DFT (r2SCAN) run on CsGe8H in No. 10 finished: energy of formation = -0.07 eV/atom
DFT (r2SCAN) run on Re2VTa in No. 225 finished: energy of formation = -0.41 eV/atom
r2SCAN+U run on FeTiTaO6 in P42nm finished: energy of formation = -2.81 eV/atom
r2SCAN+U run on V4Ta2O9 in No. 60 finished: energy of formation = -2.68 eV/atom
DFT (r2SCAN) run on Cu2ZnTiTe4 in P31 finished: energy of formation = -0.51 eV/atom
DFT (r2SCAN) run on V2ScAgTe4 in No. 10 finished: energy of formation = -0.76 eV/atom
hybrid DFT (HSE06) run on Ta3CaON5 in No. 45 finished: energy of formation = -1.41 eV/atom
DFT (r2SCAN) run on Mg4BeSi10O25 in Cmme finished: energy of formation = -3.01 eV/atom
DFT (r2SCAN) run on Se8S in No. 5 finished: energy of formation = 0.01 eV/atom
DFT (r2SCAN) run on K2CuVSe2S2 in Fdd2 finished: energy of formation = -1.11 eV/atom
r2SCAN+rVV10 run on CdMgTe2 in No. 122 finished: energy of formation = -0.77 eV/atom
HSE06+D3 run on SiSeS in No. 33 finished: energy of formation = -0.60 eV/atom